[LAK on r2SCAN geometries] amorphous InGaZnO4 generated with a cooling rate of 270 K/ps, O atom (bonded to 1 In, 1 Ga and 1 Zn; 2.48 Å from the defect) at an O vacancy holding one H (charge -1; as H on metal; the missing O was bonded to 2 In and 2 Ga; nearest metals Ga at 2.1 Å, In at 2.4 Å, Ga at 2.4 Å, In at 2.8 Å and In at 3.2 Å) (remark: such values missed their lab check; a learned potential made the glass; it may ionize in a larger cell; metals trap two of the electrons, and in HSE06 such forms are almost never as stable as charge +1; includes a lasting rearrangement of the glass): nuclear quadrupole coupling constant C_Q of ¹⁷O = 4.62 MHz